Experiment gives GeTe (R3m) an optical gap of 0.8 eV (crystalline, approximate absorption edge, probably Burstein-shifted above the true gap). With PBEsol, we obtain for cubic GeTe in Fm-3m a computed band gap of 0.17 eV.
Calculations on trigonal NbWMo2S8 in P3m1 (+0.75% [1-100] uniaxial strain) with rev-vdW-DF2 yield a computed band gap of 0.00 eV.